Formula  Space group  Case  Functional  Remark  Result
CaTi2O4-type magnesium aluminate  -  point defect Na(Al), with 25% sodium  PBEsol  -  M_tot per cell 2 Bohr magnetons; largest on-site spin moment 0.570 Bohr magnetons
tetragonal Cs2PbCrCl6  I4/m, no. 87  point defect Au(Pb), sublattice concentration 1/4  HISS  -  M_tot per cell 15 Bohr magnetons; largest on-site spin moment 3.598 Bohr magnetons
trigonal In3Al3P2As4  P3m1, no. 156  point defect Ge(P) (next to 4 Al), sublattice concentration 1/6  LDA  doubtful: the moment doesn't fit the electron count, so bands are partly filled on this k-mesh  M_tot per cell 0.520 Bohr magnetons; largest on-site spin moment 0.060 Bohr magnetons
orthorhombic magnesium germanium nitride  -  point defect Be(Ge), sublattice concentration 1/8  r2SCAN  -  M_tot per cell 2 Bohr magnetons; largest on-site spin moment 0.341 Bohr magnetons
PdPbF6  R-3m  neutral H interstitial, 32-atom cell  r2SCAN  -  M_tot per cell 1 Bohr magnetons; largest on-site spin moment 0.640 Bohr magnetons
Ga8Te3Se3S2  Cm  neutral Ga vacancy (site 5 of 8), 32-atom cell  LDA  doubtful  M_tot per cell 0.000 Bohr magnetons; largest on-site spin moment 0.000 Bohr magnetons
monoclinic K2TiS3  C2/c, no. 15  point defect Bi(Ti), sublattice concentration 1/4  WC  doubtful  M_tot per cell 0.333 Bohr magnetons; largest on-site spin moment 0.033 Bohr magnetons
monoclinic RbNbOBr4  C2, no. 5  point defect Ba(Rb), sublattice concentration 1/4  r²SCAN+rVV10  -  M_tot per cell 1 Bohr magnetons; largest on-site spin moment 0.229 Bohr magnetons
trigonal ScIn2Ga3N6  P3m1, no. 156  point defect C(N) (next to 3 Ga and 1 Sc), sublattice concentration 1/24  LDA  -  M_tot per cell 0.992 Bohr magnetons; largest on-site spin moment 0.310 Bohr magnetons
rhombohedral Tl2InTiCl6  R-3, no. 148  point defect Mn(Ti), sublattice concentration 1/4  r2SCAN  -  M_tot per cell 7 Bohr magnetons; largest on-site spin moment 4.538 Bohr magnetons
trigonal K2PtC6N6  P-31m, no. 162  point defect Al(C), sublattice concentration 1/18  r2SCAN  -  M_tot per cell 1 Bohr magnetons; largest on-site spin moment 0.678 Bohr magnetons
orthorhombic beryllium silicon nitride  -  point defect W(Si), sublattice concentration 1/16  TASK  -  M_tot per cell 1.999 Bohr magnetons; largest on-site spin moment 1.521 Bohr magnetons
orthorhombic TaVO5  Pnma, no. 62  point defect Ru(V), sublattice concentration 1/4  PBEsol  -  M_tot per cell 1 Bohr magnetons; largest on-site spin moment 0.421 Bohr magnetons
cubic plutonium monosulfide  Fm-3m, no. 225  point defect N(S), sublattice concentration 1/16  HSE06  -  M_tot per cell 88.62 Bohr magnetons; largest on-site spin moment 5.008 Bohr magnetons
Na2GeS3  P21/c  As substituting for S (5-fold site), 1 in 12  PBEsol  -  M_tot per cell 1 Bohr magnetons; largest on-site spin moment 0.361 Bohr magnetons
TiPtO4  I41md  P substituting for O (next to 2 Pt and 1 Ti), 1 in 24  r2SCAN  -  M_tot per cell 1 Bohr magnetons; largest on-site spin moment 0.369 Bohr magnetons
rhombohedral Mg5ZnO6  R3, no. 146  point defect Ag(Mg) (site 3 of 3), sublattice concentration 1/20  MS1  -  M_tot per cell 0.998 Bohr magnetons; largest on-site spin moment 0.390 Bohr magnetons
rhombohedral MgY2GeO6  R-3, no. 148  neutral point defect V(Mg), 40-atom supercell  r2SCAN  -  M_tot per cell 2 Bohr magnetons; largest on-site spin moment 0.185 Bohr magnetons
triclinic W2CrTeO12  P1, no. 1  neutral point defect O(i), 32-atom supercell  BEEF-vdW  -  M_tot per cell 2 Bohr magnetons; largest on-site spin moment 0.851 Bohr magnetons
hexagonal ScMn6Sn6  P6/mmm, no. 191  point defect Sb(Sn) (site 3 of 3), sublattice concentration 1/18  r2SCAN  doubtful  M_tot per cell 59.13 Bohr magnetons
trigonal Ba3Rh2BiO9  P-3m1, no. 164  neutral point defect O(i), 30-atom supercell  PBEsol  doubtful: the moment doesn't fit the electron count, so bands are partly filled on this k-mesh  M_tot per cell 4.403 Bohr magnetons; largest on-site spin moment 0.757 Bohr magnetons
orthorhombic InGa5P6  Pmm2, no. 25  neutral point defect V(P) (site 1 of 4), 24-atom supercell  WC  doubtful  M_tot per cell 0.198 Bohr magnetons; largest on-site spin moment 0.035 Bohr magnetons
orthorhombic Na2FeSe2  Ibam, no. 72  neutral point defect V(Se), 30-atom supercell  vdW-DF2  not the ground state  M_tot per cell 22 Bohr magnetons; largest on-site spin moment 3.292 Bohr magnetons
tetragonal LaCu2O4  I4_1/a, no. 88  point defect Ag(Cu), sublattice concentration 1/8  HSE06  -  M_tot per cell 4 Bohr magnetons
trigonal La2Y3LuO9  P3m1, no. 156  neutral point defect V(La) (site 1 of 2), 45-atom supercell  LDA  -  M_tot per cell 2.999 Bohr magnetons; largest on-site spin moment 0.342 Bohr magnetons
rhombohedral Li2SiTeO6  R3, no. 146  neutral point defect V(Si), 70-atom supercell  LDA  -  M_tot per cell 0.004 Bohr magnetons; largest on-site spin moment 0.000 Bohr magnetons
3R beta-CuCNS  R3m  Ge substituting for N, 1 in 13  r²SCAN+rVV10  -  M_tot per cell 1 Bohr magnetons; largest on-site spin moment 0.114 Bohr magnetons
orthorhombic germanium dioxide  Pnma, no. 62  point defect Ga(Ge), sublattice concentration 1/8  DD-r²SCANH  -  M_tot per cell 1 Bohr magnetons
MgCd2Zn3Se6  Cm  neutral Zn vacancy (site 3 of 3), 36-atom cell  PBEsol  doubtful: the moment doesn't fit the electron count, so bands are partly filled on this k-mesh  M_tot per cell 0.610 Bohr magnetons; largest on-site spin moment 0.093 Bohr magnetons
rhombohedral barium orthovanadate  R-3m, no. 166  point defect Te(V), with 25% tellurium  r2SCAN  doubtful  M_tot per cell 0.200 Bohr magnetons; largest on-site spin moment 0.054 Bohr magnetons
orthorhombic InGa2AlAs4  Pmm2, no. 25  point defect Cd(In), sublattice concentration 1/4  PBEsol  doubtful  M_tot per cell 0.287 Bohr magnetons; largest on-site spin moment 0.036 Bohr magnetons
rhombohedral Mg3MoO6  R3, no. 146  neutral point defect V(Mo), 70-atom supercell  OFR2  -  M_tot per cell 6 Bohr magnetons; largest on-site spin moment 0.702 Bohr magnetons